First-principles data

zincblende BN, Fe replacing B, charge q = 0, 2S = 5, n$_{def}$ = 1×10²⁰ cm⁻³ by r2SCAN + T-matrix and Boltzmann transport (remark: this method missed its lab check; leaves out scattering by the defect's spin or reorientation) => 200 K lattice thermal conductivity 537 W/mK, 400 K lattice thermal conductivity 303 W/mK, 600 K lattice thermal conductivity 255 W/mK
wurtzite ZnO, Ga replacing Zn, q = +1, defect density 1×10²⁰ cm⁻³, without phonon-carrier scattering, orientational average by HSE06 (partly with r2SCAN force constants) + T-matrix and Boltzmann transport (remark: the same calculation in r2SCAN missed its lab check on dopants that give free carriers; the defect's scattering is probably a little low) => 200 K lattice thermal conductivity 83.3 W/mK, 400 K lattice thermal conductivity 34.9 W/mK, 600 K lattice thermal conductivity 21.1 W/mK
4H-SiC [P6$_3$mc, #186], vacancy on the C sublattice, 4H structure, k site of the C sublattice, defect charge +2, 1e20 defects per cm³, phonon-carrier scattering excluded, isotropic average by r2SCAN + T-matrix and Boltzmann transport (remark: this method missed its lab check on dopants that give free carriers; the defect's scattering is probably a little low; a lower structure may have been missed; this charge state may not be the stable one) => 200 K lattice thermal conductivity 322 W/mK, 400 K lattice thermal conductivity 136 W/mK, 600 K lattice thermal conductivity 92.5 W/mK
diamond (C), Zn interstitial, charge state -1, 1 unpaired electron, free-carrier scattering neglected, defect concentration 1 × 10²⁰ cm⁻³ by r2SCAN + T-matrix and Boltzmann transport (remark: this method missed its lab check on dopants that give free carriers; leaves out scattering by the defect's spin or reorientation) => 200 K lattice thermal conductivity 783 W/mK, 400 K lattice thermal conductivity 390 W/mK, 600 K lattice thermal conductivity 343 W/mK
diamond cubic Si [Fd-3m], vacancy on Si's site, charge +2, no free-carrier scattering, 1e20 defects/cm³ by HSE06 (partly with r2SCAN force constants) + T-matrix and Boltzmann transport (remark: the same calculation in r2SCAN missed its lab check on dopants that give free carriers; the change in the bonds probably reaches beyond the atoms calculated; from a small supercell, whose images affect the defect strongly; a lower structure may have been missed; this charge state may not be the stable one; rough, as an atom is too loosely held to be harmonic) => 200 K lattice thermal conductivity 62.4 W/mK, 400 K lattice thermal conductivity 40.9 W/mK, 600 K lattice thermal conductivity 31.2 W/mK
zincblende Ge$_{0.5}$Si$_{0.5}$, Ni replacing Ge, ordered structure, neutral charge state, defect concentration 1×10²⁰ cm⁻³ by r2SCAN + T-matrix and Boltzmann transport (remark: this method missed its lab check; rough, as its electronic state depends on the k-points; the real, disordered material conducts heat much less well) => 200 K lattice thermal conductivity 29.6 W/mK, 400 K lattice thermal conductivity 21.4 W/mK, 600 K lattice thermal conductivity 17.6 W/mK
alpha-Al$_2$O$_3$, Mo replacing Al, q = +3, defect density 1×10²⁰ cm⁻³, without phonon-carrier scattering, orientational average by r2SCAN + T-matrix and Boltzmann transport (remark: this method missed its lab check on dopants that give free carriers; the defect's scattering is probably a little low; may not be converged in the phonon mesh) => 200 K lattice thermal conductivity 41.1 W/mK, 400 K lattice thermal conductivity 20.0 W/mK, 600 K lattice thermal conductivity 14.0 W/mK
wurtzite AlN [P6$_3$mc, #186], Ni replacing Al, charge state 0, 3 unpaired spins, defect concentration 1e20 cm⁻³, isotropic average by HSE06 (partly with r2SCAN force constants) + T-matrix and Boltzmann transport (remark: the same calculation in r2SCAN missed its lab check; leaves out scattering by the defect's spin or reorientation) => 200 K lattice thermal conductivity 301 W/mK, 400 K lattice thermal conductivity 140 W/mK, 600 K lattice thermal conductivity 94.4 W/mK
zincblende GaAs [F$\bar{4}$3m, #216], W interstitial, defect conc. 1E20/cm³, charge 0 by r2SCAN + T-matrix and Boltzmann transport (remark: this method missed its lab check) => 200 K lattice thermal conductivity 23.3 W/mK, 400 K lattice thermal conductivity 14.4 W/mK, 600 K lattice thermal conductivity 10.7 W/mK
cubic BAs, Ru replacing B, q = +1, n$_{def}$ = 1 × 10²⁰ cm⁻³, no scattering by free carriers by r2SCAN + T-matrix and Boltzmann transport (remark: this method missed its lab check on dopants that give free carriers) => 200 K lattice thermal conductivity 193 W/mK, 400 K lattice thermal conductivity 129 W/mK, 600 K lattice thermal conductivity 104 W/mK
cubic AlAs, Fe interstitial, charge q = 0, 2S = 2, n$_{def}$ = 1×10²⁰ cm⁻³ by r2SCAN + T-matrix and Boltzmann transport (remark: this method missed its lab check; leaves out scattering by the defect's spin or reorientation) => 200 K lattice thermal conductivity 70.3 W/mK, 400 K lattice thermal conductivity 39.8 W/mK, 600 K lattice thermal conductivity 27.7 W/mK
rutile SnO2 [P42/mnm], Ti on Sn's site, neutral, 1e20 defects/cm³, averaged over directions by r2SCAN + T-matrix and Boltzmann transport (remark: this method missed its lab check) => 200 K lattice thermal conductivity 67.8 W/mK, 400 K lattice thermal conductivity 30.6 W/mK, 600 K lattice thermal conductivity 19.7 W/mK
ZnInGaO4 [R3m], As on Zn's site, ordered model, charge +3, no free-carrier scattering, 1e20 defects/cm³, averaged over directions by PBEsol (partly with r2SCAN force constants) + T-matrix and Boltzmann transport (remark: the same calculation in r2SCAN missed its lab check on dopants that give free carriers; the defect's scattering is probably a little low; the real, disordered material conducts heat much less well) => 200 K lattice thermal conductivity 25.4 W/mK, 400 K lattice thermal conductivity 12.4 W/mK, 600 K lattice thermal conductivity 8.33 W/mK
beta-Si$_3$N$_4$, Fe replacing Si, defect conc. 1E20/cm3, q = -2, 4 unpaired e⁻, directional avg., excl. free-carrier scattering by HSE06 (partly with r2SCAN force constants) + T-matrix and Boltzmann transport (remark: the same calculation in r2SCAN missed its lab check on dopants that give free carriers; the defect's scattering is probably a little low; leaves out scattering by the defect's spin or reorientation; may not be converged in the phonon mesh; this method makes the pure crystal's conductivity far too high) => 200 K lattice thermal conductivity 101 W/mK, 400 K lattice thermal conductivity 57.3 W/mK, 600 K lattice thermal conductivity 42.2 W/mK
zinc-blende BP [F-43m], W on B's site, charge -1, no free-carrier scattering, 1e20 defects/cm³ by PBEsol (partly with r2SCAN force constants) + T-matrix and Boltzmann transport (remark: the same calculation in r2SCAN missed its lab check on dopants that give free carriers; from a small supercell, whose images affect the defect strongly) => 200 K lattice thermal conductivity 148 W/mK, 400 K lattice thermal conductivity 91.4 W/mK, 600 K lattice thermal conductivity 70.8 W/mK
alpha-GaN, Ti replacing Ga, q = +1, defect density 1×10²⁰ cm⁻³, without phonon-carrier scattering, orientational average by r2SCAN + T-matrix and Boltzmann transport (remark: this method missed its lab check on dopants that give free carriers; the defect's scattering is probably a little low) => 200 K lattice thermal conductivity 286 W/mK, 400 K lattice thermal conductivity 132 W/mK, 600 K lattice thermal conductivity 87.8 W/mK
bixbyite In2O3 [Ia-3], Pt on In's site, S6-symmetric In site, charge +1, no free-carrier scattering, 1e20 defects/cm³ by PBEsol (partly with r2SCAN force constants) + T-matrix and Boltzmann transport (remark: the same calculation in r2SCAN missed its lab check on dopants that give free carriers; the defect's scattering is probably a little low) => 200 K lattice thermal conductivity 19.8 W/mK, 400 K lattice thermal conductivity 8.80 W/mK, 600 K lattice thermal conductivity 5.91 W/mK
B3 AlP, F replacing P, 1E20 defects/cm3 of charge +2, F relaxes away from the ideal site, phonon scattering by carriers not included by HSE06 (partly with r2SCAN force constants) + T-matrix and Boltzmann transport (remark: the same calculation in r2SCAN missed its lab check on dopants that give free carriers; the defect's scattering is probably a little low) => 200 K lattice thermal conductivity 56.4 W/mK, 400 K lattice thermal conductivity 33.0 W/mK, 600 K lattice thermal conductivity 24.4 W/mK
MgO [Fm-3m], La on Mg's site, charge +1, no free-carrier scattering, 1e20 defects/cm³ by PBEsol (partly with r2SCAN force constants) + T-matrix and Boltzmann transport (remark: the same calculation in r2SCAN missed its lab check on dopants that give free carriers; the defect's scattering is probably a little low) => 200 K lattice thermal conductivity 46.7 W/mK, 400 K lattice thermal conductivity 27.3 W/mK, 600 K lattice thermal conductivity 18.8 W/mK
wurtzite BeO, mean over all directions by PBEsol (partly with r2SCAN force constants) + Boltzmann transport (3- and 4-phonon and isotope scattering) (remark: not checked against measurements) => 200 K lattice thermal conductivity 751 W/mK, 300 K lattice thermal conductivity 371 W/mK, 400 K lattice thermal conductivity 244 W/mK, 600 K lattice thermal conductivity 141 W/mK; vs experiment: thermal conductivity 260 W/(m K) (ceramic, 293 K)
monoclinic HfO$_2$ [P2$_1$/c, #14], H interstitial, q = +1, defect density 1×10²⁰ cm⁻³, without phonon-carrier scattering, orientational average by r2SCAN + T-matrix and Boltzmann transport (remark: this method missed its lab check on dopants that give free carriers; the defect's scattering is probably a little low; the host's anharmonic force constants fit less well than usual) => 200 K lattice thermal conductivity 20.0 W/mK, 400 K lattice thermal conductivity 9.19 W/mK, 600 K lattice thermal conductivity 6.18 W/mK